{"formula": "ordered Sn0.5Ge0.5Se2", "sg": "#12", "xc": "r²SCAN+rVV10", "energy of formation [eV/atom]": -0.28}
{"formula": "Cr3 Pt1", "sg": "#221", "xc": "DFT-LDA", "theoretical band gap [eV]": 0.00}
{"formula": "Ta3Os", "sg": "Pm-3n", "xc": "HSE06 hybrid DFT", "theoretical band gap [eV]": 0.00}
{"formula": "ordered KAlS1.5Te0.5", "sg": "#5", "xc": "HSE06 hybrid DFT", "theoretical band gap [eV]": 4.18}
{"formula": "Ga3 Sb1 Se6", "sg": "#11", "xc": "HSE06+D3(BJ)", "theoretical band gap [eV]": 1.43}
{"formula": "Al1 C1 Co1 Fe2", "sg": "#123", "xc": "DFT-LDA", "remark": "doubtful", "energy of formation [eV/atom]": -0.33}
{"formula": "O2 Ti1", "sg": "#160", "xc": "HSE06+D3(BJ)", "theoretical band gap [eV]": 1.96, "observed": "O2 Ti1 (phase not stated): band gap 3.0 eV (bulk)"}
{"formula": "Ag1 Po2 Y1", "sg": "#123", "xc": "DFT (PBEsol)", "density of states within about 0.4 eV of the Fermi level [states/eV per atom]": 0.324, "energy relative to the R-3m order [meV/atom]": 45.48}
{"formula": "Be2 Cs1 I5", "sg": "#5", "xc": "DFT (PBEsol)", "static permittivity": 6.9}
{"formula": "Ag1 Au6 Pt1", "sg": "#139", "case": "under biaxial strain of +0.75% in the (110) plane", "xc": "PET-OMat-S (machine-learned potential)", "volume [Å³/atom]": 17.6}
{"formula": "C10H8N6", "sg": "#4", "xc": "DFT-LDA", "theoretical band gap [eV]": 3.60}
{"formula": "MnCo", "sg": "Pm-3m", "xc": "MVS", "density of states within about 0.2 eV of the Fermi level [states/eV per atom]": 1.131, "mean Fermi velocity [10⁵ m/s]": 2.876, "spin polarisation near the Fermi level [%]": -24.44, "largest spin moment on one atom [μB]": 3.308}
{"formula": "ordered W0.5Mo0.5O3", "sg": "#160", "xc": "vdW-DF-C09", "remark": "doubtful: it includes the strain energy of another functional's geometry", "energy of formation [eV/atom]": -2.25}
{"formula": "Ag1 Au1 S1", "sg": "#46", "xc": "r²SCAN+D3(BJ)", "median energy of the optical transitions [eV]": 4.010}
{"formula": "F1 H6 N1 Si1", "sg": "#160", "case": "under 0.5 GPa", "xc": "HSE06+D3", "theoretical band gap [eV]": 6.61}
{"formula": "Ge2 Mn1 Te4", "sg": "#166", "case": "under biaxial strain of +1.5% in the (0001) plane", "xc": "r²SCAN+rVV10", "remark": "doubtful", "energy relative to the unstrained cell [meV/atom]": 3.408}